{"compound": "WVS₄ (tungsten vanadium sulfide)", "space_group": "Cm, No. 8", "system": "two-dimensional crystal, 2L", "method": "r2SCAN+D3(BJ)", "cleavage energy Ecl [J/m2]": 0.5}
{"compound": "Ni-Cu-Al compound Ni₄CuAl₃", "space_group": "P4/mmm, No. 123", "method": "DFT (PBEsol)", "K0 [GPa]": 179}
{"compound": "BaIrRhB₂ (barium iridium rhodium boride)", "space_group": "I-4m2, No. 119", "system": "neutral Ba interstitial, 25 atoms/cell", "method": "DFT (r2SCAN)", "maximum atomic displacement in the host lattice [Å]": 0.599}
{"compound": "Sc-Rh-Zn-Cd compound Sc₂Rh₄ZnCd", "space_group": "P4/mmm, No. 123", "method": "BEEF-vdW", "V/N [A^3/atom]": 16}
{"compound": "Ga₃Al₃P₂As₄", "space_group": "Pm, No. 6", "system": "substitutional Sn on the As site (site 4 of 4), site fraction 1/8", "method": "hybrid DFT (HSE06)", "theoretical maximum gap around the Fermi energy [eV]": 0.628, "theoretical gap between the highest occupied and lowest unoccupied levels [eV]": 0.000}
{"compound": "SiO2", "space_group": "Cc", "system": "Ge substituting for Si (site 2 of 2), 1 in 16", "method": "DFT (PBEsol)", "substitutional energy [eV]": 3.8}
{"compound": "YSc3Ni4", "space_group": "R-3m", "method": "DFT (r2SCAN)", "length of lattice vector a [Å]": 4.464, "cell parameter along the c axis [Å]": 23.09}
{"compound": "Nb-Tl compound Nb₅Tl", "space_group": "Cmmm, No. 65", "method": "PET-OMat-S (machine-learned potential)", "Debye temperature ΘD from the average sound velocity [K]": 303.4}
{"compound": "Ca₂PtNiN (calcium platinum nickel nitride)", "space_group": "P4/mmm, No. 123", "system": "substitutional Pd on the Pt site, site fraction 1/6", "method": "rev-vdW-DF2", "remark": "doubtful: it includes the strain energy of another functional's geometry", "substitutional energy [eV]": 0.3}
{"compound": "modified spinel Zn₂SiO₄", "system": "substitutional Cu on the Zn site (site 2 of 3), site fraction 1/8", "method": "BEEF-vdW", "total magnetization of the cell [μB]": 0.999, "largest atomic spin magnetic moment [μB]": 0.619}
{"compound": "LaI₃ (lanthanum iodide)", "space_group": "Cmcm, No. 63", "system": "two-dimensional crystal, thickness 1 layer", "method": "r2SCAN+D4", "E_vac − E_CBM [eV]": 3.8}
{"compound": "PdAu12Ag3", "space_group": "P4/mmm", "system": "neutral Ag vacancy (site 1 of 2), 32-atom cell, from the pure elements", "method": "DFT (PBEsol)", "defect formation enthalpy ΔHf [eV]": 0.7}
{"compound": "CaMgSbI", "space_group": "R-3m", "system": "sheet, 2 layers", "method": "HSE12+SOC", "ionization potential [eV]": 5.5}
{"compound": "TiVGe (titanium vanadium germanide)", "space_group": "P4/nmm, No. 129", "system": "(001) face, 21.0 Å thick film", "method": "DFT (r2SCAN)", "density of electronic states g(E) within roughly 0.2 eV on either side of the Fermi level [states/eV per atom]": 0.637, "electron spin polarization in an energy window around EF [%]": 21.36, "largest atomic spin magnetic moment [μB]": 0.896}
{"compound": "In₂Ga₃P₄As", "space_group": "Imm2, No. 44", "method": "MACE-MPA-0 (machine-learned potential)", "K0 [GPa]": 72}
{"compound": "V₅Ge (vanadium germanide)", "space_group": "Cmmm, No. 65", "system": "(100) face, 6.2 Å thick film", "method": "SG4", "theoretical E_gap [eV]": 0.0}
{"compound": "Nb2CN", "space_group": "Cmc21", "system": "(110) surface, 12.4 Å film", "method": "DFT (LDA)", "workfunction [eV]": 3.4}
{"compound": "Ti-Cu-Ni compound Ti₅CuNi₂", "space_group": "I4/mmm, No. 139", "method": "DFT (r2SCAN)", "V/N [A^3/atom]": 14}
{"compound": "(311)-oriented fluorite CaF₂ surface", "system": "8.2 Å thick film", "measured": "CaF2 (Fm-3m): surface energy = 0.45 J/m² (298 K)", "method": "HSEsol", "remark": "doubtful: it includes the strain energy of another functional's geometry", "surface energy [J/m2]": 1.0}
{"compound": "Au-Ag compound Au₃Ag", "space_group": "P6₃/mmc, No. 194", "system": "(0001) face, 4.8 Å thick film", "method": "DFT (r2SCAN)", "surface energy [J/m2]": 0.8}
{"compound": "Sc₂S₃ (scandium sulfide)", "space_group": "Fddd, No. 70", "system": "(001) face, 21.8 Å thick film", "method": "DFT (r2SCAN)", "surface energy [J/m2]": 0.6}
{"compound": "Cs₄O₅At", "space_group": "I4, No. 79", "system": "substitutional F on the O site (site 2 of 2), site fraction 1/15", "method": "DFT (PBEsol)", "density of electronic states g(E) within roughly 0.4 eV on either side of the Fermi level [states/eV per atom]": 0.220}
{"compound": "Ta3N5", "space_group": "Cmcm", "system": "Sn substituting for Ta (site 2 of 2), 1 in 18", "method": "hybrid DFT (HSE06)", "theoretical maximum gap around the Fermi energy [eV]": 2.294, "theoretical gap between the highest occupied and lowest unoccupied levels [eV]": 0.000}
{"compound": "Mg₂PbF₆ (magnesium lead fluoride)", "space_group": "P-31m, No. 162", "system": "(11-20) face, 10.6 Å thick film", "method": "SevenNet-0+D3(BJ) (machine-learned potential)", "surface energy [J/m2]": 0.7}
{"compound": "(100)-oriented Cd₂Zn₃SSe₄ surface", "space_group": "C2, No. 5", "system": "13.7 Å thick film", "method": "hybrid DFT (HSE06)", "theoretical E_gap [eV]": 1.8}
{"compound": "Mn₃SiGe", "space_group": "R-3m, No. 166", "method": "DFT (LDA)", "density of electronic states g(E) within roughly 0.4 eV on either side of the Fermi level [states/eV per atom]": 1.221, "electron spin polarization in an energy window around EF [%]": 35.16, "largest atomic spin magnetic moment [μB]": 1.349}
{"compound": "Sn₅S₆Se₄", "space_group": "P3m1, No. 156", "system": "neutral vacant S site (site 5 of 6), 45 atoms/cell", "method": "r2SCAN+D3(BJ)", "average displacement of first-nearest-neighbor atoms away from the defect site [Å]": 0.095, "maximum atomic displacement in the host lattice [Å]": 0.620}
{"compound": "Y₂NiGe₆ (yttrium nickel germanide)", "space_group": "Amm2, No. 38", "system": "(010) face, 7.9 Å thick film", "method": "DFT (LDA)", "workfunction [eV]": 4.2}
{"compound": "ZnWF₆ (zinc tungsten fluoride)", "space_group": "R-3, No. 148", "system": "neutral vacant Zn site, vs. pure elements, 32 atoms/cell", "method": "DFT (PBEsol)", "defect formation enthalpy ΔHf [eV]": -1.8}
{"compound": "Co-Ga-Sn compound CoGaSn", "space_group": "F-43m, No. 216", "system": "substitutional Cu on the Ga site, site fraction 1/8", "method": "PET-OMat-S (machine-learned potential)", "substitutional energy [eV]": 0.6}
{"compound": "Na₂Li₂RuO₄ (sodium lithium ruthenium oxide)", "space_group": "C2/m, No. 12", "system": "substitutional Ni on the Li site, site fraction 1/6", "method": "DFT (r2SCAN)", "remark": "not the ground state", "total magnetization of the cell [μB]": 7, "largest atomic spin magnetic moment [μB]": 1.342}
{"compound": "Zr4NbPd3", "system": "(110) film, about 7 Å thick", "method": "HISS+SOC", "workfunction [eV]": 4.0}